DFT results

[PET-OMat-S (machine-learned potential)] ScTaGa (P4/nmm) (remark: without LO-TO splitting): highest-frequency Γ mode without LO–TO splitting = 220 1/cm
[hybrid DFT (HSE06)] Ge2STe (Pmc21): calculated widest DOS gap near the Fermi level E_F = 1.028 eV, calculated energy separation between the highest filled and lowest empty states = 1.028 eV
[DFT (r2SCAN)] Au2SnBi2 (010) surface (P21/m), t_film = 4.3 Å: mean nearest-neighbour (NN) spacing = 2.807 Å, film thickness (nucleus to nucleus) = 3.057 Å, minimum atomic pair distance r_min = 2.803 Å
[r2SCAN+D3(BJ)] Ta2PdSe6 (C2/m), Hf substitutional on Ta, substituted fraction x = 1/6: energy of substitution = -1.14 eV
[DFT (r2SCAN)] NbMoAlC (P63mc), neutral antisite Al on the Nb sublattice, relative to the pure elements, supercell of 32 atoms: energy of formation = 1.53 eV
[hybrid DFT (HSE06)] Mn2AlSi (P4/mmm): density of states N(E) averaged over approximately E_F ± 0.4 eV = 0.403 states/eV per atom, spin polarisation in the vicinity of the Fermi level = -41.69 %, largest atomic spin magnetic moment = 3.042 μB
[AM05] SrAuBi (F-43m): density of states N(E) averaged over approximately E_F ± 0.4 eV = 0.128 states/eV per atom
[DFT (r2SCAN)] Hf4Ta3NbN4 (I4mm): density of states N(E) averaged over approximately E_F ± 0.4 eV = 0.443 states/eV per atom, mixing enthalpy with respect to P4/nmm HfNbN and P4/nmm HfTaN = 0.611 meV atom⁻¹